{"formula": "Sn2HfTiO6", "sg": "I4mm, tetragonal", "xc": "r2SCAN", "volume [Å³ per atom]": 13.7}